DFT results

[r²SCAN] N2PtZr4 (Cmcm): electric field gradient (EFG) Vzz at nitrogen nuclei = 0.39 ×10²¹ V/m², nitrogen electric field gradient (EFG) asymmetry parameter = 0.36, modulus of the nitrogen nuclear quadrupole coupling e²Qq/h = 0.194 MHz, highest pure quadrupole resonance frequency of nitrogen = 0.163 MHz
[r²SCAN+rVV10] Br2CsTl (R-3m): electric field gradient (EFG) Vzz at cesium nuclei = -3.38 ×10²¹ V/m², cesium electric field gradient (EFG) asymmetry parameter = 0.00, modulus of the cesium nuclear quadrupole coupling e²Qq/h = 0.280 MHz, highest pure quadrupole resonance frequency of cesium = 0.060 MHz, electric field gradient (EFG) Vzz at thallium nuclei = 2.65 ×10²¹ V/m², thallium electric field gradient (EFG) asymmetry parameter = 0.00
[r²SCAN] CuGe2RuY (I-4m2): electric field gradient (EFG) Vzz at yttrium nuclei = -1.65 ×10²¹ V/m², yttrium electric field gradient (EFG) asymmetry parameter = 0.02, electric field gradient (EFG) Vzz at ruthenium nuclei = -5.11 ×10²¹ V/m², ruthenium electric field gradient (EFG) asymmetry parameter = 0.02, modulus of the ruthenium nuclear quadrupole coupling e²Qq/h = 56.8 MHz, highest pure quadrupole resonance frequency of ruthenium = 17.0 MHz
[r²SCAN+rVV10] C10H15Cl2N3Zn (P-1): electric field gradient (EFG) Vzz at zinc nuclei = 3.43 ×10²¹ V/m², zinc electric field gradient (EFG) asymmetry parameter = 0.37, modulus of the zinc nuclear quadrupole coupling e²Qq/h = 10.1 MHz, highest pure quadrupole resonance frequency of zinc = 2.96 MHz
[r²SCAN] Cu2STe (P-4m2): electric field gradient (EFG) Vzz at sulfur nuclei = 2.78 ×10²¹ V/m², sulfur electric field gradient (EFG) asymmetry parameter = 0.00, modulus of the sulfur nuclear quadrupole coupling e²Qq/h = 4.66 MHz, highest pure quadrupole resonance frequency of sulfur = 2.33 MHz
[r²SCAN] Ta2MnPd9 (P4/mmm): electric field gradient (EFG) Vzz at manganese nuclei = 0.95 ×10²¹ V/m², manganese electric field gradient (EFG) asymmetry parameter = 0.03, modulus of the manganese nuclear quadrupole coupling e²Qq/h = 7.59 MHz, highest pure quadrupole resonance frequency of manganese = 2.28 MHz
[r²SCAN] AuGeS3Sc (Cmcm): electric field gradient (EFG) Vzz at scandium nuclei = 2.83 ×10²¹ V/m², scandium electric field gradient (EFG) asymmetry parameter = 0.18, modulus of the scandium nuclear quadrupole coupling e²Qq/h = 15.0 MHz, highest pure quadrupole resonance frequency of scandium = 3.21 MHz, electric field gradient (EFG) Vzz at germanium nuclei = 8.30 ×10²¹ V/m², germanium electric field gradient (EFG) asymmetry parameter = 0.42
[r²SCAN+rVV10] TlLaI (R-3m): electric field gradient (EFG) Vzz at iodine nuclei = -4.36 ×10²¹ V/m², iodine electric field gradient (EFG) asymmetry parameter = 0.00, modulus of the iodine nuclear quadrupole coupling e²Qq/h = 72.5 MHz, highest pure quadrupole resonance frequency of iodine = 21.8 MHz